Calculated properties

crystal & system & method & remark & initial-state Zn 1s core-level binding energy shift relative to the Zn average in the defect-free film [eV] & change in the atom's initial-state Zn 1s binding energy on introducing the defect [eV] \\
\hline
low-density a-InGaZnO$_4$ model with ρ = 4.75 g·cm⁻³ & Zn atom (bonded to 4 O; 2.47 Å from the defect) at an O vacancy holding two H (charge +2; as one H on metal and a hydroxyl; the missing O was bonded to 2 In and 1 Ga; nearest metals Ga at 1.7 Å, In at 2.0 Å, In at 2.3 Å, In at 3.6 Å and Zn at 4.6 Å) & DFT (r2SCAN) & not checked against measurements; a learned potential made the glass; without the cell's charged background, about 0.2 eV higher per unit of positive charge; with the core hole its sign may differ & 0.07 & 0.59 \\